Calculated properties

r²SCAN predicts that a missing silicon atom (VSi) in Zr₂Si (dizirconium silicide) in No. 140 (remark: this method missed its lab check on diffusion in compounds; a lower path may exist) has a basal-plane migration energy of 5.61 eV and an activation energy for diffusion in the basal plane (formation + migration), stoichiometric crystal at 300 °C of 8.12 eV.
r²SCAN gives diffusion of the Si self-interstitial along the (114)[1-10] symmetric tilt grain boundary in C11b WSi2 (remark: not checked against measurements) a barrier height for diffusive migration along [11̄0] of 0.29 eV.
GGA-PBEsol predicts that Al vacancy in Os2Al3 in I4/mmm (remark: the same calculation in r2SCAN missed its lab check on diffusion in compounds; uses lower magnetic states in which it wasn't relaxed) has a basal-plane migration energy of 0.89 eV, an activation energy for diffusion in the basal plane (formation + migration), stoichiometric crystal at 300 °C of 3.26 eV, a migration energy along the c axis of 2.13 eV and a c-axis diffusion activation energy Q, E_f + E_m, stoichiometric composition at 300 °C of 4.50 eV.
r²SCAN gives the Cu adatom on Al/Cu-terminated D513 Cu2Al3(10-10) (most stable bulk-truncated termination) (remark: this method missed its lab check on pure metals' adatoms; its lowest form is Cu on Al's site plus Al adatom; a lower form of the defect may exist; this ideal face wouldn't be stable in equilibrium) an E_m∥, migration barrier in the [010] direction of 0.93 eV, an activation energy Q for [010] diffusion, formation plus migration, at exact stoichiometry and 300 °C of 1.33 eV, a migration energy barrier E_m along [010] with respect to the path's lowest metastable configuration of 0.55 eV, a migration energy barrier transverse to [010] of 0.77 eV, an E_f + E_m, diffusion ⊥ [010], stoichiometric, 300 °C of 1.17 eV and a saddle-point energy for migration across [010] relative to the path's lowest metastable state of 0.39 eV.
optB86b-vdW on r²SCAN geometries predicts that cobalt diffusion via vacancies in NbC (columbium carbide) in No. 225 (substituting for C, as a complex with a vacant C site) (remark: not checked against measurements; activation energies built on it missed their lab check) has an activation energy for migration in three dimensions of 2.38 eV and an energy of the highest solute–vacancy exchange transition state above the lowest-energy solute–vacancy pair of 1.44 eV.
r²SCAN gives N migration by the vacancy mechanism in rutile GeO2 in P42/mnm (path: the lowest for long-range travel, on O's site, paired with a vacancy of O, charge +1) (remark: not checked against measurements) a migration barrier E_m of 2.58 eV.
GGA-PBEsol predicts that B migration by the interstitial mechanism in zinc-blende GaAs in F-43m (path: the lowest for long-range travel, charge -1) has a migration barrier E_m of 0.97 eV.
GGA-PBEsol gives an adatom of silicon on the Si-terminated (101̄2) facet of VSi₂ (C40) (most stable bulk-truncated termination) (remark: the same calculation in r2SCAN missed its lab check on pure metals' adatoms; a lower path may exist; uses lower magnetic states in which it wasn't relaxed; this ideal face wouldn't be stable in equilibrium) a migration energy barrier transverse to [010] of 1.17 eV and a saddle-point energy for migration across [010] relative to the path's lowest metastable state of 1.17 eV.
r²SCAN gives diffusion of the interstitial H along the Σ5 (210)[001] symmetric tilt grain boundary in CsCl-type NiAl (remark: not checked against measurements) a barrier height for diffusive migration along [001] of 0.41 eV, a barrier height for diffusive migration along [12̄0] of 0.91 eV, a minimum migration barrier over directions, relative to the bulk value of -0.14 eV and a migration barrier in the easiest direction minus the bulk's, plus the segregation energy of -0.83 eV.
DD-r²SCAN predicts that N migration by the vacancy mechanism in 4H-SiC in P63mc (path: the lowest for long-range travel within one plane, on Si's site, paired with a vacancy of Si, charge -2) (remark: not checked against measurements) has a migration barrier E_m of 6.15 eV and a pressure derivative of the migration barrier, dE_m/dP of 7.8 Å³.
GGA-PBEsol predicts that boron diffusing interstitially in cubic yttrium sesquioxide (path: the lowest for long-range travel, charge +3) (remark: not checked against measurements) has a migration barrier E_m of 2.02 eV.
optB86b-vdW on r²SCAN geometries predicts that Ru migration by the interstitial mechanism in Ta4N3 in I4/mmm (an ordered alloy) (remark: not checked against measurements; a lower path may be missing) has an activation energy for migration within the (001) plane of 2.95 eV, an activation energy for migration in three dimensions of 3.62 eV and a transition-state solution energy of Ru, highest saddle, vs. elemental bulk Ru of 8.70 eV.
GGA-PBEsol gives P migration by the interstitial mechanism in zinc-blende ZnS in F-43m (path: the lowest for long-range travel, charge -1) (remark: not checked against measurements) a migration barrier E_m of 0.73 eV.
GGA-PBEsol gives Ga migration by the vacancy mechanism in Cu in Fm-3m (path: the lowest for long-range travel, on Cu's site, paired with a vacancy of Cu) a migration barrier E_m of 0.84 eV.
RPBE gives an adatom of silicon on the Si-terminated (021) facet of HfSi₂ (C49) (most stable of the surface-atom displacements tried in the original surface cell) (remark: the same calculation in r2SCAN missed its lab check on pure metals' adatoms; a lower path may exist; uses lower magnetic states in which it wasn't relaxed) a migration energy barrier transverse to [100] of 0.94 eV and an E_f + E_m, diffusion ⊥ [100], stoichiometric, 300 °C of 1.18 eV.
RPBE on r²SCAN geometries predicts that Mo migration by the interstitial mechanism in ZrB2 in P6/mmm (remark: not checked against measurements) has an activation energy for migration within the (001) plane of 1.73 eV, an activation energy for migration in three dimensions of 1.83 eV, an energy of the true interstitial relative to the lowest-energy configuration, in which it occupies a host site of 0.84 eV and a diffusion barrier between interstitial sites, excluding paths that rest on a host atom's site of 0.89 eV.